1. rhombohedral In₃Te₄ (R-3m, No. 166), gallium-on-indium substitution (Ga_In) (site 1 of 2), site fraction 1/12: r²SCAN+D3(BJ) substitution energy 0.42 eV
2. trigonal Sr₃Zn₂Ga (P-3m1, No. 164): PBEsol density of states within about 0.4 eV of the Fermi level 0.639 states/eV per atom
3. monoclinic In₃SnBi (P2₁/m, No. 11): SevenNet-l3i5 (machine-learned potential) (remark: without LO-TO splitting) highest zone-center phonon 106 cm⁻¹
4. trigonal PdNi₅PtGe₄ (P3m1, No. 156), neutral nickel-site vacancy (V_Ni) (next to 6 Ge, 4 Ni and 1 Pt), relative to the pure elements, supercell of 33 atoms: r²SCAN+rVV10 formation energy 0.75 eV
5. Sb2SeTe2 (P-1), Br substituting for Se (6-fold site), 1 in 6: r²SCAN+D4 (remark: doubtful: it includes the strain energy of another functional's geometry) substitution energy 0.03 eV
6. BiO2 (C2/c), (001) surface, 9.3 Å film: SevenNet-0 (machine-learned potential) surface energy 0.82 J/m²
7. monoclinic Ge₂Sn₄S₄TeSe (Cm, No. 8): r2SCAN volume 26.7 Å³ per atom
8. tetragonal ordered BeSn₀.₅Si₀.₅P₂(100) surface (I-4, No. 82), slab thickness = 5.2 Å: HSE06 calculated smallest direct gap 1.033 eV
9. cubic MnRuIrGe (F-43m, No. 216): PBEsol formation energy -0.22 eV per atom
10. monoclinic ordered Hg₀.₁₂₅Zn₀.₈₇₅Se₀.₁₂₅Te₀.₈₇₅ (Pm, No. 6), antimony-on-tellurium substitution (Sb_Te) (site 3 of 7), site fraction 1/14: r2SCAN (remark: doubtful) net spin moment of the cell 0.333 μB, largest spin moment on one atom 0.067 μB
11. tetragonal Hf₂Ni₂Au(100) surface (P4/mbm, No. 127), slab thickness = 3.5 Å: PBEsol surface energy 2.18 J/m²
12. AlICl6 (P21), Te substituting for I, 1 in 6: rVV10 net spin moment of the cell 1 μB, largest spin moment on one atom 0.319 μB
13. TeSe2 (C2), sheet, 2 layers: SCAN+rVV10 electron affinity 4.01 eV
14. orthorhombic BaSi₂: vdW-DF2 calculated widest gap near the Fermi level 0.868 eV, calculated gap between filled and empty levels 0.868 eV; vs experimental value: band gap 1.3 eV (orthorhombic BaSi2 type, 300 K, indirect)
15. monoclinic Pb₂ZnO₂Cl₂ (C2/m, No. 12), two-dimensional structure, layer number N = 1: HSE06 calculated smallest direct gap 4.434 eV
16. trigonal ordered Cd₀.₅Hg₀.₅Te (P3₁21, No. 152): r2SCAN lattice constant a 4.608 Å, lattice constant c 21.07 Å